- monoclinic ZrO2 [P21/c], Cl on O's site next to Ga on Zr's site, charge +1, spin 1/2, on the O site with 3 Zr at a mean 2.09 Å, about C1 symmetry, nucleus: O with 3 Zr at 2.10 to 2.18 Å and 1 O at 2.26 Å, 2.26 Å from the atom with the most spin: HSE06 hybrid DFT (remark: this charge is never the stable one) p-orbital spin population in the atom's PAW sphere 0.265 electrons